DFT results

LDA on r2SCAN+rVV10 geometries predicts that a shorted FeCAP made of (001)-oriented Pca21 HfO2 and W(110) electrodes (8 cation planes thick, bcc W strained to fit the film, abrupt single-domain model, polarization counted from cubic fluorite, with 1/2 H added for each outermost cation at its top interface, polarized toward the top interface) (remark: not checked against measurements) has a top-interface CBO shift from the stoichiometric-interface value of -0.14 eV.
rev-vdW-DF2 predicts that the reaction Si2H6* → 2 SiH3* on Ni-terminated δ-Ni2Si(100) (axes b < a < c) precovered with 5.7 Cl per nm² (in-plane cell area 1.05 nm²) (remark: this method missed its lab check on clean surfaces' barriers; a lower path, on which other bonds change too, may exist) has an E_a of the reverse step, with the products adsorbed apart as the reference of 2.21 eV and an apparent activation barrier, referenced to the gas-phase reactant of -0.51 eV.
RPBE//r2SCAN+rVV10 predicts that the reaction AlCl2* → AlCl* + Cl* (decomposition of an adsorbed fragment; the group's Cl moves to a surface Ge atom that is bonded to its site, and its Al atom bonds to a surface Ge atom that is two bonds from its site) at neighbouring atoms of two dimers in one row (Ge-AlCl2 and Ge-Cl) on otherwise clean germanium (001)-(2×1) surface (A = 2.56 nm² per surface cell) (remark: not checked against measurements; a state with two lone dangling bonds may have a lower, spin-polarized form; the surface rearranged as it relaxed) has an energy of reaction of 1.20 eV.
B3LYP-D4/C-PCM gives the hydrolysis of the Si–F bond of Si(OH)3-F in water (1 extra explicit H2O, pure water, associative mechanism) (remark: this method missed its lab check) a ΔG at 25 °C from the lower to the upper of the two points defining the ωB97M-V barrier of 95.3 kJ/mol.
r2SCAN meta-GGA predicts that a Ga atom (bonded to 4 O; to 5 O without the defect; 3.92 Å from the defect) at interstitial H (charge -1; as a hydroxyl; nearest metals Ga at 2.4 Å, In at 2.6 Å, In at 2.7 Å, In at 2.8 Å and In at 2.9 Å) in amorphous In-Ga mixed oxide with a molar In-to-Ga ratio of 3:1 (remark: not checked against measurements; a learned potential made the glass; metals trap two of the electrons, and in HSE06 such forms are almost never as stable as charge +1; includes a lasting rearrangement of the glass; without the cell's charged background, about 0.2 eV higher per unit of positive charge; with the core hole its sign may differ) has an initial-state gallium 1s core-electron binding energy minus its mean value in the film without defects of 0.31 eV and a Ga 1s BE shift (initial state only, same atom, defective minus pristine) of 0.16 eV.
r2SCAN meta-GGA predicts that one additional F atom incorporated in an amorphous Hf41Si11N48 matrix (mean over sampled cells, zero-point vibrations neglected) (remark: not checked against measurements; a most stable site has a host atom moved to another place, and a lower one may have been missed; for H in metallic glasses such barriers are mostly above the measured ones; a learned potential made the glass) has a diffusion barrier of 2.79 eV.
DD-r2SCAN predicts that a ruthenium-for-titanium substitution in rutile titanium dioxide (space group #136) (total spin moment of 2 μB in the +2 charge state and 3 μB in the +1 charge state) (remark: depends on the cell's size) has a mass-weighted lattice relaxation ΔQ between the +2 and +1 charge states of 2.51 amu^½ Å and a peak atomic displacement for the +2/+1 charge-state pair of 0.11 angstrom.
LAK on r2SCAN geometries gives an O atom (bonded to 2 Ga and 1 Zn at 1.81 to 2.01 Å) in amorphous Ga-Zn oxide (Ga:Zn = 2:1) (defect-free, quenched sample 4) (remark: such values missed their lab check; a learned potential made the glass) a ¹⁷O C_Q of 4.80 MHz.